DFT results

Within PBEsol on HSE06 geometries, F on O's site next to Y on Hf's site in monoclinic HfO2 [P21/c] (charge -1, spin 1/2, on the O site with 3 Hf at a mean 2.08 Å, about C1 symmetry, nucleus: Hf with 7 O at 2.07 to 2.25 Å, 3.19 Å from the atom with the most spin) is found to have a site spin magnetisation (Voronoi-cell integration) of 0.144 electrons.